formula & symmetry & case & functional & density of states within about 0.4 eV of the Fermi level [states/eV per atom] \\
\hline
As4Ni3PdZr3 & No. 6 & - & DFT-LDA & 0.396 \\
CuNb6Ni & No. 139 & neutral vacancy on the nickel sublattice, 32-atom cell & GGA-PBEsol & 0.972 \\